DFT results

Crystal, Symmetry, Functional, Remark, ΔE relative to Ia-3 [meV per atom]
hexagonal lanthanum sesquioxide, "P-3m1, trigonal", r²SCAN, doubtful: it includes the strain energy of another functional's geometry, -1.18
rh-diindium trioxide, -, PET-OMat-S+D3(BJ) (machine-learned potential), -, 22.73